DFT results

| Compound | Space group | System | Method | Remark | Result |
|---|---|---|---|---|---|
| HfSnGe2O8 | Cmm2 | +2.25% biaxial strain in the (001) plane, other dimensions held | PBEsol | - | strain energy 13.16 meV per atom; direction-averaged in-plane stress σ<sub>ip</sub> (positive for tension) 8.568 GPa |
| t-Se | - | under biaxial strain of +1% in the (0001) plane, other dimensions fixed | r²SCAN+D3(BJ) | - | strain energy 0.310 meV per atom; direction-averaged in-plane stress σ<sub>ip</sub> (positive for tension) 0.264 GPa |
| MnCoPdNi | Pmm2 | under biaxial strain of +2% in the (010) plane, other dimensions fixed | SevenNet-l3i5 (machine-learned potential) | doubtful: it relaxed to a cell whose proportions differ from the given one's by over 8% | strain energy 7.812 meV per atom; direction-averaged in-plane stress σ<sub>ip</sub> (positive for tension) 4.707 GPa |
| ordered Ge<sub>0.1</sub>Si<sub>0.9</sub> | Cm | uniaxial strain ∥ [010]: +2% | PBEsol | - | strain energy 3.884 meV per atom; uniaxial normal stress (compression negative) 3.027 GPa |